Computed values

m-HfO2, N_O defect, on the O site with 3 Hf neighbours at a mean 2.08 Å, net spin 1 μB at charge +6 and 0 μB at charge +5, in a metastable form at charge +5 by DD-r2SCAN (remark: it has rearranged away from the named sites; an unsure charge correction; other motions may carry the capture; such barriers missed their lab check, and real ones can be far lower) -> nonradiative electron capture barrier in the Marcus approximation, charge state +6 before capture 2.08 eV
diamond cubic Si (space group Fd-3m, cubic), S_Si-Cl_i complex, net spin 0 μB at charge +1 and 1 μB at charge 0 by r2SCAN (remark: it has rearranged away from the named sites; one vibration describes it poorly; other motions may carry the capture; from an extrapolated curve; such barriers missed their lab check, and real ones can be far lower) -> hole capture barrier from Marcus theory (initial charge state 0) 0.10 eV